{"formula": "YScNb3C4", "sg": "Cm", "xc": "r2SCAN+SOC", "remark": "doubtful: it includes the strain energy of another functional's geometry", "mixing energy relative to Sc2Nb3C4 and Y2Nb3C4 in the C2/m structure [meV/atom]": 11.25}